| Crystal | Space group | Case | Method | Remark | Result |
|---|---|---|---|---|---|
| Ta5N6 | P63/mcm | Sb_{Ta}, most stable of the symmetry-inequivalent sites | r2SCAN meta-GGA | - | QTAIM atomic charge q(Sb) 2.09 e; atomic magnetic moment of antimony 0 μ_B; relaxation volume ΔV_rel 7.0 Å3; nearest Sb–N separation 2.18 angstrom |
| added Sb atom in a-Ti35Al15N50 | - | largest interstitial voids as initial sites, relaxed, arithmetic mean over sites | r2SCAN meta-GGA | a learned potential made the glass | Bader charge of Sb at the saddle point of the lowest-barrier hop -0.61 e; Sb Bader volume in the transition state for the lowest-barrier migration hop 28.6 Å3; atomic magnetic moment of Sb at the saddle of the minimum-barrier hop 0 μ_B; closest-atom distance from Sb at the transition state of the lowest-barrier diffusion hop 2.22 angstrom |
| Ge (germanium) | - | (Sb_{Ge} + V_{Ge}) complex, at the measured lattice, charge -3, atom: Sb with 6 Ge at 2.66 to 3.28 Å, part of the defect | r2SCAN meta-GGA | - | ground-state partial charge on antimony from Bader analysis 0.16 e |
| a-SiO2 functionalized with OH at 4.1 groups/nm² | - | Sb atom (in ClSb; bonded to Cl, and to 2 O of the surface) of the adsorbed product of the step O-H* + O-SbCl2* → (O)2SbCl* + HCl (earlier: SbCl3 binds at O-H and loses Cl as HCl), θ = 0.69 nm⁻² | r2SCAN on r2SCAN+rVV10 geometries | one small patch, and a learned potential made the glass; the surface is metastable, as it has a lower form; the product may have lower forms; less sure, as electrons probably drifted into a level that the hole pulls down | Bader charge of Sb with the core hole (hole charge included) 2.26 e; Bader electron gain ΔN of the adsorbate in response to core ionization (overestimates the transferred charge) 0.38 |
| an extra Sb atom in amorphous Ta50N32O18 | - | relaxed from the largest voids, mean over sites | r2SCAN meta-GGA | a learned potential made the glass | Bader charge of Sb at the saddle point of the lowest-barrier hop -0.35 e; Sb Bader volume in the transition state for the lowest-barrier migration hop 27.4 Å3; atomic magnetic moment of Sb at the saddle of the minimum-barrier hop 0 μ_B; closest-atom distance from Sb at the transition state of the lowest-barrier diffusion hop 2.51 angstrom |
| Sb substituting for Ru in amorphous Ru72B28 | - | mean value over the sites sampled | r2SCAN meta-GGA | a learned potential made the glass | electrons lost by Sb according to Bader charge analysis 0.54 e; Sb Bader volume 15.6 Å3; on-site magnetic moment of Sb 0 μ_B; shortest interatomic distance from Sb 2.52 angstrom |
| ZrSi2 (zirconium disilicide) | Cmcm | Sb interstitial migration, lattice parameters ordered b > a > c | r2SCAN meta-GGA | - | net atomic charge of Sb from Bader analysis, lowest-energy state -0.56 e; magnetic moment of the antimony atom in the minimum-energy configuration 0 μ_B; relaxation volume in the lowest-energy state 25.7 Å3; shortest Sb-Si distance in the lowest-energy state 2.69 angstrom; shortest Sb-Zr distance in the lowest-energy state 2.87 angstrom |
| an extra Sb atom in amorphous SiBCN with 8% H | - | charge 0, mean over cells | r2SCAN meta-GGA | the glass is a bond-switching model; the guest binds to a flaw of the glass in some cells | Bader net charge qB of Sb at the initial site of the migration path 0.51 e; N↑ − N↓ in the initial state of migration 1 μ_B; distance from Sb to its nearest atom at the start of migration 2.11 angstrom; E_strain of the glass (initial state of migration) 0.70 eV |